Calculated properties

Task: estimate the MACE-MPA-0 (machine-learned potential) result for ZnHg3Te4 (space group P-43m).
Answer: Voigt–Reuss–Hill shear modulus 14.90 GPa, Hill-averaged Young's modulus 39.34 GPa, C11 47.94 GPa, C12 30.58 GPa, C44 21.41 GPa and Poisson's ratio from the Hill-averaged bulk and shear moduli 0.320

Task: estimate the MACE-MPA-0 (machine-learned potential) result for CuBi2O6 (space group C2).
Answer: Voigt–Reuss–Hill shear modulus 35.15 GPa, Hill-averaged Young's modulus 88.29 GPa, Poisson's ratio from the Hill-averaged bulk and shear moduli 0.256, speed of sound (longitudinal, polycrystalline) 3.699 km s⁻¹, S-wave velocity of the polycrystalline material 2.119 km s⁻¹ and θ_D^el 293.6 K

Q: What does GGA-PBEsol give for Cs2ScCl5 (space group P4/mmm)?
A: The Voigt–Reuss–Hill shear modulus is 7.32 GPa, the Hill-averaged Young's modulus is 18.37 GPa, the C11 is 20.17 GPa, the C12 is 2.16 GPa and the C13 is 6.97 GPa.

Q: What does LDA give for CdHgZnSe3 (space group P3m1)?
A: The Voigt–Reuss–Hill shear modulus is 13.64 GPa, the Hill-averaged Young's modulus is 38.30 GPa, the C11 is 88.87 GPa, the C12 is 57.34 GPa, the C13 is 51.78 GPa and the C33 is 99.23 GPa.